Calculated properties

Task: estimate the r²SCAN result for SrAu3Ga4 (P4/mmm).
Answer: imaginary part of the interband dielectric function at 0.5 eV 49, imaginary part of the interband dielectric function at 0.75 eV 37, imaginary part of the interband dielectric function at 1 eV 42, imaginary part of the interband dielectric function at 1.25 eV 36, imaginary part of the interband dielectric function at 1.5 eV 25 and imaginary part of the interband dielectric function at 2 eV 21

Task: estimate the r²SCAN+rVV10 result for Ca4SbTe3 (Pm-3m).
Answer: imaginary part of the interband dielectric function at 3 eV 2.8 and imaginary part of the interband dielectric function at 5 eV 9.1